Computed values

Task: estimate the DFT-r2SCAN result for Al₃Ga₂Sb₅ (Cm, no. 8).
Answer: a 7.554 angstrom, b 4.363 angstrom and lattice parameter c 17.95 angstrom

Task: estimate the DFT-HSE06 result for Pb₂SeS (P4/mmm, no. 123) (remark: doubtful: it includes the strain energy of another functional's geometry).
Answer: mixing energy relative to PbS and PbSe in the Fm3̄m structure 11.86 meV/atom

Task: estimate the MACE-MPA-0+D3(BJ) (machine-learned potential) result for the (100) surface of SnSiO4 (P-421m) (6.7 Å film).
Answer: specific surface energy 1.27 J m-2

Q: What does DFT-PBEsol give for a sheet of Bi3Sb2AsSe3Te6?
A: The ΔEf is -0.14 eV/atom.